First-principles data

[PBE0-D3(BJ)] gaseous GaEt3: Ga-C distance (centre to ligand) = 1.974 Å, intrinsic atomic orbital charge on the central Ga = 0.88 e, Bader charge on the central Ga = 1.28 e
[PBEsol] Hf0.5Zr0.5O2 (polar orthorhombic Pca2₁) doped with Ba on 3.12% of the cation sublattice and charge-balanced by vacancies on 1.56% of O sites, stress-free, single Zr16Hf15BaO63 special quasirandom structure, collective polarization reversal through the nonpolar tetragonal intermediate (remark: not checked against measurements): switching barrier = 62.2 meV per formula unit, energy of the reversed state relative to the start, with the dopants left in place = 45.4 meV per formula unit, spontaneous polarization (half the charge switched along c) = 48.4 μC/cm²
[transition-state theory on ωB97M-V//r2SCAN+rVV10] a-HfO2 (6.7 OH/nm²), reaction ethanedithiol → C2H5S2* + H* (by S-H scission; ethanedithiol = 1,2-ethanedithiol), 1.19 nm² supercell, gas pressure 10 Pa (remark: r2SCAN+rVV10 missed its lab check on sticking probabilities; one patch of a glass that a learned potential made; with estimated vibrations): log10 of the rate constant of the reaction from the adsorbed state in s⁻¹ (250 °C) = 8.5
[PBEsol on HSE06 geometries] IGZO (P2/m, monoclinic), F_i–F_i pair, Ga and Zn ordered in rows, charge -1, spin 1/2, about Cs symmetry, nucleus: Zn with 6 O at 2.00 to 2.29 Å, 2.24 Å from the atom with the most spin (remark: this charge is never the stable one; the sign means little, as η is near 1): quadrupole coupling eQVzz/h of ⁶⁷Zn = -10.7 MHz
[optB88-vdW//r2SCAN+rVV10] dried non-crystalline SiO2 featuring exposed, strained Si sites and free OH groups at an areal density of 1.4 nm⁻², reaction SiH4 → SiH3* + H* (opening one of the surface's Si-O bonds), 1.45 nm² periodic slab model (remark: not checked against measurements; one patch of a glass that a learned potential made; the slab has a lower form): reaction energy (from the separated reactants to the adsorbed products) = -1.54 eV
[HSE06 on r2SCAN geometries] amorphous In-Zn oxide (In:Zn = 5:1), In atom (bonded to 4 O; to 6 O without the defect; 2.79 Å from the defect) at an O vacancy holding one H (charge +1; as H on metal; the missing O was bonded to 3 In and 1 Zn; nearest metals In at 2.0 Å, Zn at 2.5 Å, In at 2.6 Å, In at 2.8 Å and In at 3.0 Å) (remark: such values missed their lab check, which had only other elements; a learned potential made the glass): quadrupole coupling C_Q of ¹¹⁵In = 382 MHz
[PBE0-D3(BJ)//ωB97X-D3(BJ)] gaseous TiCl(OH), name: chloro(hydroxo)titanium (remark: not checked against measurements): vertical ionization energy = 7.69 eV, adiabatic ionization energy = 7.41 eV, vertical electron affinity = 0.65 eV, adiabatic electron affinity = 0.67 eV, anion vertical detachment energy = 0.70 eV
[r2SCAN] Mo (Im-3m), F trapped at a vacancy, F next to 5 Mo, including the vacancy's formation, F taken from F2 gas (remark: not checked against measurements): solution energy (without zero-point energy) = 1.05 eV, solution energy (with zero-point energy) = 1.06 eV
[scalar-relativistic CCSD(T)] isolated system of one neutral ruthenium atom and one neutral cesium atom, energy: CM frame, scattering: classical, potential: repulsive part, state: lowest found (remark: not checked against measurements): momentum-transfer cross section (at 100 eV) = 5.41 Å², momentum-transfer cross section (at 300 eV) = 3.55 Å², momentum-transfer cross section (at 1000 eV) = 1.99 Å², momentum-transfer cross section (at 3000 eV) = 1.08 Å²
[r2SCAN] amorphous In-Ga-Zn-O (In:Ga:Zn = 5:1:6), Zn atom (bonded to 5 O; 3.93 Å from the defect) at an O vacancy (charge 0; the missing O was bonded to 2 In and 2 Zn; nearest metals In at 1.6 Å, Zn at 1.8 Å, Zn at 2.1 Å, In at 2.3 Å and Ga at 3.7 Å) (remark: not checked against measurements; a learned potential made the glass; with the core hole its sign may differ): initial-state Zn 1s binding-energy shift (relative to its element's mean in the defect-free film) = 0.15 eV, initial-state Zn 1s binding-energy shift (relative to the same atom without the defect) = 0.16 eV
[HSE06] LiRh3 (Imm2), r2SCAN structure, axes a < c < b: mean Fermi velocity = 7.51 ×10⁵ m/s
[HSE06 (relaxed in HSE06)] oxygen vacancy in amorphous In–Ga–Zn–O (In:Ga:Zn = 3:1:1), simulation cell of 168 atoms, sample ID 4, Fermi level at the conduction band bottom, energies vs. ½O2 (remark: a learned potential made the glass; not checked against measurements): lowest formation energy plus long-range migration barrier (charge +2) = 3.05 eV
[PBEsol] H-saturated Si0.5Ge0.5(100)-(2×1) with one H per dimerized surface atom, band of the bend of SiH bonded to two Ge and Si (2 modes per cell) at the reacting site after the step Si-H* + Hf(NMe2)4 → Si-Hf(NMe2)3* + HNMe2, slab model with a cell area of 1.2 nm² (remark: not checked against measurements; one random arrangement of the alloy; the product may have lower forms; rough, from few k-points): infrared intensity (per cell, summed over both in-plane directions) = 560 km/mol
[HSE06 on r2SCAN+rVV10 geometries] polar o-Hf0.5Zr0.5O2 co-doped on the cation sublattice with Ca (6.25%) and Nb (12.5%), 0 GPa, one Hf13Zr13Nb4Ca2O64 quasirandom supercell, lowest of the unconstrained ferroelectric switching paths found, 32 formula units: theoretical band gap (at the transition state) = 4.63 eV
[ωB97M-V/SMD//B3LYP-D4] TS1 structure for attack of HBr on GaCl2(H2O)-PH2 (a molecular model of GaP) leading to Ga–P cleavage in water, 3 further explicit waters, etchant at 1 mol/L, its parts already together, a path on which the metal first binds the new group; at this point: H transfer: Ga-P Wiberg bond order (bond to the leaving group) = 0.81, intrinsic atomic orbital charge on the central Ga = 0.85 e, intrinsic atomic orbital charge on the leaving P = 0.03 e
[PBEsol + Boltzmann transport with a constant mean free path] hcp strontium, cell and coordinates from the r²SCAN meta-GGA (remark: the same calculation in r2SCAN missed its lab check): ordinary weak-field Hall coefficient at 295 K (negative if electron-like) (field along a) = 5.09 ×10⁻¹⁰ m³/C, ordinary weak-field Hall coefficient at 295 K (negative if electron-like) (field along c) = 33.4 ×10⁻¹⁰ m³/C, ordinary weak-field Hall coefficient at 295 K (negative if electron-like) (averaged over directions) = 14.5 ×10⁻¹⁰ m³/C
[transition-state theory on optB88-vdW//r2SCAN+rVV10] clean (100) surface of TiN, reaction Mo(NtBu)2(NMe2)2 → Mo(NtBu)2(NMe2)* + NMe2* (Mo(NtBu)2(NMe2)2 = bis(tert-butylimido)bis(dimethylamido)molybdenum) at a full inhibitor layer of acetylacetone (enol) (bound by Hacac → C5H7O2* + ½ H2; 3.4 per nm²), 1.78 nm² supercell, gas pressure 10 Pa (remark: not checked against measurements; from a constrained structure, not a true saddle; its electronic state is in doubt; with estimated vibrations): Arrhenius activation energy of the reaction from the adsorbed state (250 °C) = 4.22 eV, log10 of the rate constant of the reaction from the adsorbed state in s⁻¹ (250 °C) = -32.1
[LC-ωPBE-D3(BJ)/SMD//B3LYP-D4 with no outer waters and a literature proton hydration energy] aqueous equilibrium [In(C6H5N3)(H2O)5]³⁺ + H2O ⇌ [In(C6H4N3)(H2O)6]²⁺ + H⁺, ligand, in any protonation state: benzotriazole (remark: the same calculation in ωB97M-V/SMD missed its lab check; the method's mean absolute error on like measurements is 4.1 log units): pKa at 25 °C = 7.0
[CCSD(T)//PBE0-D3(BJ)] gas-phase reaction CH3CH2OH → CH2OH + CH3 (remark: not checked against measurements): reaction enthalpy at 298 K = 361.1 kJ/mol
[HSE06-D3//r2SCAN+rVV10] O3/anatase TiO2(101) adsorption system with a bare substrate, coverage 0.86 × 10¹⁴ cm⁻², molecular state: adsorption energy (negative if bound) = -0.43 eV
[RPBE on rescaled r2SCAN geometries] platinum silicide (Pnma, orthorhombic), freestanding 1.12 nm thick membrane with (100) surface orientation, made, 16 atomic layers thick, terminated on each side by Si 0.96 Å above the next Pt plane before relaxation, current in the [001] direction at 300 K (remark: not checked against measurements): ballistic conductance per width = 3.51 G₀/nm, ballistic conductance per cross-sectional area = 0.239 ×10¹⁵ S/m², ratio to the bulk's ballistic conductance per area = 0.623, ratio to the bulk's conductivity (at the same constant relaxation time) = 0.387
[r2SCAN-D4//PBE0-D3(BJ)] gas-phase reaction NbOCl3 → NbOCl2 + Cl (remark: not checked against measurements): reaction enthalpy at 298 K = 450.0 kJ/mol
[r2SCAN-D4/SMD//B3LYP-D4 with no outer waters] aqueous conversion of [Ge(C2H4NO2)(OH)3] (trigonal bipyramidal, singlet, ligand bound by 1 O on N and 1 carbonyl O, protonated at amide N) to [Ge(C2H4NO2)(OH)3(H2O)] (octahedral, singlet, ligand bound by 1 O on N and 1 carbonyl O, protonated at amide N), balanced by liquid water; ligand, in any protonation state: acetohydroxamate (remark: not checked against measurements): standard Gibbs energy change at 25 °C = 21.2 kJ/mol
[r2SCAN + transition-state theory with r2SCAN vibrations] Al4Ca (I4/mmm, tetragonal), at stoichiometry (remark: this method missed its lab check on diffusion in compounds; a lower path may exist): Arrhenius activation energy at 300 °C of the net-transport (not tracer) diffusivity of whole formula units (in the basal plane) = 3.08 eV, log10 of the net-transport (not tracer) diffusivity of whole formula units in cm²/s at 100 °C (in the basal plane) = -42.8, log10 of the net-transport (not tracer) diffusivity of whole formula units in cm²/s at 300 °C (in the basal plane) = -28.2, log10 of the net-transport (not tracer) diffusivity of whole formula units in cm²/s at 400 °C (in the basal plane) = -24.2, prefactor of the net-transport (not tracer) diffusivity of whole formula units (in the basal plane) = 0.09 cm²/s, activation volume of the net-transport (not tracer) diffusivity of whole formula units (in the basal plane) = 1.70 atomic volumes
[r2SCAN+rVV10] ferroelectric Pca2_1 Hf0.5Zr0.5O2(001) film sandwiched between Mo(110) electrodes under short-circuit conditions, 8 cation planes thick, ordered alloy, bcc Mo strained to fit the film, abrupt single-domain model, polarization counted from cubic fluorite, polarized from bottom to top, with one O vacancy between cation planes 2 and 3 from the bottom, on a site that is threefold in the bulk, one per 79 Å², neutral cell, planes counted from the interface that the polarization points away from (remark: not checked against measurements): defect-induced band shift relative to the Fermi level in cation plane 7 = -0.11 eV, defect-induced band shift relative to the Fermi level in cation plane 8 = -0.02 eV
[LDA] monoclinic (P21/c) ZrO2 with Al on 3.12% and Ga on 3.12% of cation sites and compensating vacancies on 1.56% of O sites, unstressed, disorder represented by a single Zr30AlGaO63 quasirandom cell (remark: not checked against measurements): energy relative to the polar Pca21 phase = -34.9 meV per formula unit
[ωB97M-V//ωB97X-D3(BJ)] gas-phase electron-impact dissociative ionization Si(CF3)F2 + e⁻ → CF3⁺ + SiF2 + 2e⁻ (remark: not checked against measurements): thermochemical threshold energy at 0 K = 10.21 eV
[optB88-vdW//rev-vdW-DF2] the reaction CH3CH* → CH3C* + H* on Si-terminated NiSi2(111) (remark: the same calculation in rev-vdW-DF2 missed its lab check): activation barrier from the adsorbed reactant = 1.56 eV
[ωB97X-D3(BJ)] the transition state of the gas-phase reaction Si(CH3)3(N(CH3)2) + B(OH)(OSiH3)2 → Si(CH3)3(OB(OSiH3)2) + HN(CH3)2, singlet path; second reactant: a molecular model of boron's hydroxyl; surface modeled: silica: H-N distance (forming bond) = 1.06 Å, H-N Mayer bond order (forming bond) = 0.85
[r2SCAN-D4//ωB97X-D3(BJ)] gas-phase ion-pair formation e⁻ + AlMe(SMe) → AlMe⁺ + SMe⁻ + e⁻ (remark: not checked against measurements): thermochemical threshold energy at 0 K = 8.43 eV
[PBEsol (partly with r2SCAN force constants) + T-matrix and Boltzmann transport] aluminum antimonide (F-43m, cubic), B_Sb, defect charge -2, concentration 1e20 cm⁻³, carrier-phonon scattering not included (remark: the same calculation in r2SCAN missed its lab check on dopants that give free carriers; the defect's scattering is probably a little low): mean phonon-defect scattering rate from the force-constant change alone (0.5 THz) = 0.021 ns⁻¹, mean phonon-defect scattering rate from the force-constant change alone (1 THz) = 0.56 ns⁻¹, mean phonon-defect scattering rate from the force-constant change alone (1.5 THz) = 10 ns⁻¹, mean phonon-defect scattering rate from the force-constant change alone (2 THz) = 68 ns⁻¹, mean phonon-defect scattering rate from the force-constant change alone (3 THz) = 73 ns⁻¹
[ωB97M-V//ωB97X-D3(BJ)] electron-impact dissociative attachment of LuH3 gas forming LuH2 and H⁻ (remark: not checked against measurements): thermochemical threshold energy at 0 K = 2.37 eV